Task: estimate the transition-state theory on optB88-vdW//r2SCAN+rVV10 (no better than guessing on published processes) result for the initial uptake of tetrakis(dimethylamido)hafnium after the inhibitor butanethiol (100 Pa; a full layer wherever it stays) on Cu(110) (clean) vs. a-HfO$_2$ (6.7 OH nm⁻²) (precursor gas at 10 Pa) (remark: r2SCAN+rVV10 missed its lab check on sticking probabilities; first steps on ideal surfaces, not a film's selectivity; one patch of a glass that a learned potential made; the limits are for a further step that takes 1 s or no time; this approach missed its lab check on selectivity; uptake on Cu(110) is rough; uptake on HfO2 may be too low).
Answer: lower limit of the common logarithm of the Cu(110)-to-HfO$_2$ uptake-rate ratio at 150 °C -43.7, lower limit of the common logarithm of the Cu(110)-to-HfO$_2$ uptake-rate ratio at 250 °C -37.2, lower limit of the common logarithm of the Cu(110)-to-HfO$_2$ uptake-rate ratio at 350 °C -32.7, upper bound on log10 of the uptake-rate ratio, Cu(110) to HfO$_2$, at 150 °C -26.0, upper bound on log10 of the uptake-rate ratio, Cu(110) to HfO$_2$, at 250 °C -20.6 and upper bound on log10 of the uptake-rate ratio, Cu(110) to HfO$_2$, at 350 °C -17.0